Computed values

compound & space group & case & functional & remark & result \\
\hline
Li3NaSiO4 & I4_1/a, tetragonal & Tm substituting for Na, in the growth that favours it most & r2SCAN with HSE06 band edges & further charges may be stable & defect formation energy at mid-gap -0.12 eV \\
EuSrTe2 & R-3m, rhombohedral & - & r2SCAN+U & - & asymptotic Curie temperature 6.1 K \\